DFT results

We ran r2SCAN+U ΔSCF, scaled to measurement on Ba2Ca2(PO4)2(SeO3) in P2_1/c (site: Ba2) (remark: in a strongly distorted host) and found that its estimated E_abs (Ce³⁺, lowest 4f→5d) is 3.89 eV.

When the LiMn2N3(001) surface in Cmc2_1 is calculated with r²SCAN (remark: on the LiMn2 side of (001), with the saddle 0.02 eV below the gas), the kinetic barrier to dissociative adsorption of H2O gas with the r2SCAN meta-GGA is 0.00 eV.

When Cu at an interstitial site (Cu_i) in thortveitite-type In2Si2O7 is calculated with the study of a defect (r2SCAN, against HSE06's band edges), the formation energy of the defect with the Fermi level at mid-gap, under growth conditions that favour it is 1.47 eV and the formation energy of interstitial Cu at mid-gap, referenced to elemental Cu is 1.47 eV.

When a neutral vacant O site (Va_O) in Ti4CuO2 in Cmcm is calculated with r²SCAN, the total magnetic moment difference (cell with one vacancy minus perfect cell) is 0.00 μB.